Computed values

Compound & Space group & System & Functional & Remark & Result \\
\hline
alpha-Al2O3 & R-3c & Sb on Al's site, neutral, 1e20 defects/cm³, 300 K, relaxation-time approximation & PBEsol (partly with r2SCAN force constants) + T-matrix and Boltzmann transport & the same calculation in r2SCAN missed its lab check; may not be converged in the phonon mesh & upper cutoff frequency for 50% of the cumulative phonon thermal conductivity 5.0 THz; mean free path below which phonons carry 50% of the heat 31 nm \\
Y-substituted polar orthorhombic Hf0.5Zr0.5O2 with Y on 6.25% of cation sites and 1.56% of the O sites vacant to compensate it & - & (001) layer under equibiaxial strain of +1%, one Hf15Zr15Y2O63 special quasi-random cell, domain-wall-free polarization reversal through the tetragonal phase & r2SCAN+rVV10 & the tetragonal structure is no minimum here, so the path may pass by others & cell volume per cation at the saddle point 34.35 Å3; calculated E_g (at the transition state) 4.15 eV \\
the reaction Mo(HF)(NH)F2* → Mo(NH)F2* + HF* on Mo/N-terminated β-Mo2N(001) & - & - & harmonic transition-state theory on RPBE//rev-vdW-DF2 & - & log10(k_f/s⁻¹) at 200 °C 10.1; log10(k_f/s⁻¹) at 300 °C 10.7; log10(k_f/s⁻¹) at 400 °C 11.1; 300 °C reverse rate constant per site at unit coverages, log10(k/s⁻¹) 5.3 \\
amorphous InGaZnO4 & - & Ga atom (bonded to 4 O; 3.52 Å from the defect) at an O vacancy (charge 0; the missing O was bonded to 1 Ga and 2 Zn; nearest metals Zn at 1.8 Å, Zn at 2.4 Å, Ga at 3.5 Å, Zn at 3.6 Å and Zn at 3.6 Å) & r2SCAN & not checked against measurements; a learned potential made the glass; it may ionize in a larger cell; includes a lasting rearrangement of the glass; with the core hole its sign may differ & initial-state Ga 1s binding energy relative to the average for gallium in the defect-free film -0.38 eV; Ga 1s BE shift (initial state only, same atom, defective minus pristine) -0.24 eV \\
CHNH* → CNH* + H* on C49 TiSi2(021) (Si-terminated, a < c < b setting) & - & - & rev-vdW-DF2 & not checked against measurements & energy of reaction with all species adsorbed separately 0.23 eV \\
Si3Ge (P-4m2) with Al on 1.04% of the Si sites (3.8×10²⁰ cm⁻³) & - & ordered alloy, periodic array of neutral dopants, site beside 2 Si and 2 Ge, at the undoped r2SCAN lattice, site symmetry mm2, no spin-orbit coupling & r2SCAN & not checked against measurements; another form is close in energy, and other methods may prefer it & depth of the Fermi level below the VBM (pristine host, same hole density, compensating jellium) 0.187 eV \\
amorphous 2:1:2 indium-gallium-zinc oxide & - & In atom (neighbours O at 2.14, 2.21, 2.24, 2.26 and 2.26 Å; nearest metal Zn at 2.95 Å; 4.81 Å from the defect) at an O vacancy holding one H (charge 0; as H on metal; the missing O was bonded to 3 In and 1 Ga; nearest metals Ga at 1.8 Å, In at 2.4 Å, In at 2.5 Å, In at 2.6 Å and Ga at 3.4 Å) & r2SCAN & a learned potential made the glass; it may ionize in a larger cell; this form is never the stable one in HSE06 & s contribution to the local spin moment in the PAW sphere 0.002 electrons; n_p↑ − n_p↓ within the atomic PAW sphere 0.001 electrons; spin-up minus spin-down d occupation in the atom's PAW sphere 0.000 electrons \\
sinoite (disilicon dinitride oxide) & - & point defect V_{Si}, total magnetic moment 0 μB for q = -2 and 1 μB for q = -3, metastable configuration at q = -3 & r2SCAN & a lower electronic state was found; such energies were too low in their lab check & vertical optical transition energy for electron ionization at q = -3 4.36 eV; vertical emission energy for radiative hole capture at charge state -3 1.27 eV \\
aqueous equilibrium [Sr(H2O)9]²⁺ + C2H4O7P2⁴⁻ ⇌ [Sr(C2H4O7P2)(H2O)5]²⁻ + 4 H2O & - & ligand, in any protonation state: 1-hydroxyethane-1,1-diphosphonate & ωB97M-V/C-PCM//B3LYP-D4 with no outer waters & the same calculation in ωB97M-V/SMD missed its lab check & decadic logarithm of the complexation constant at 25 °C 27.3 \\
NiAl(110) (clean surface) & - & tetrakis(dimethylamido)hafnium adsorbed, A = 0.92 nm² per cell & rev-vdW-DF2//r2SCAN+rVV10 & not checked against measurements; crowded by its periodic images & molecular E_ads, negative for exothermic adsorption -2.14 eV \\
interstitial O2 molecule in a-InGaZnO of composition In:Ga:Zn = 3:2:1 & - & at a void-edge site hosting molecular O2 (S = 1) at q = 0, neither O coordinated to a metal & HSE06 & a learned potential made the glass; not checked against measurements, and a related check on crystals missed; one site in one model & effective electron correlation energy (U) 0.18 eV \\
zinc-blende GaAs & F-43m & Cr on Ga's site, net spin 2 μB at charge +1 and 3 μB at charge 0 & DD-r2SCAN + one-dimensional multiphonon theory with HSE06 coupling & may be a broken-symmetry spin state; such values missed their lab check badly, and real capture can be far faster & direct non-radiative multiphonon capture cross-section for holes at 300 K, defect initially in charge state 0 2.6e-14 cm² \\
the reaction AlHI2* → AlHI* + I* on Al/Co-terminated CoAl(110) & - & - & optB88-vdW//rev-vdW-DF2 & the same calculation in rev-vdW-DF2 missed its lab check; an adsorbate has partly split; the barrier may be too low, as DFT didn't follow the whole path & forward activation barrier from the adsorbed reactant 0.15 eV \\
H at the Σ5 (310)[001] symmetric tilt grain boundary in fcc Cu & - & interstitial, 2.47 solute atoms per nm² & PBEsol + Landauer transport & the same calculation in r2SCAN missed its lab check on pure metals' clean boundaries; may not be converged & solute contribution to the specific grain boundary resistance 0.044 fΩ m²; RA product 0.195 fΩ m²; mean electron reflectance 18.3 %; Landauer G/A 0.9371 ×10¹⁵ S/m² \\
B-substituted polar orthorhombic Hf0.5Zr0.5O2 with B on 12.5% of cation sites and 3.12% of the O sites vacant to compensate it & - & zero external stress, single Hf14Zr14B4O62 SQS cell, lowest-lying free (unconstrained) switching path found, 32-f.u. cell & HSE06 on r2SCAN+rVV10 geometries & - & calculated E_g (at the transition state) 5.43 eV \\
pristine NiSi(010) in the Pnma setting with b as the smallest lattice parameter & - & surface Si atom (bonded to 4 Ni and Si, and to O of the adsorbate; level with the adsorbate-free surface's top heavy atom) beside intact adsorbed EtCOOH, surface coverage 0.89 nm⁻² & PBEsol ΔSCF on r2SCAN+rVV10 geometries & its lab check passed, but had no case like this; the thin slab distorts; the surface is metastable, as it has a lower form; at best metastable, as a reacted form is lower; a bond of the surface opens & Si 2p3/2 core-level binding energy relative to E_F (calibrated against one experimental peak) 99.87 eV; E_B(Si 2p3/2) − E_B(substrate Si 2p3/2) 0.11 eV \\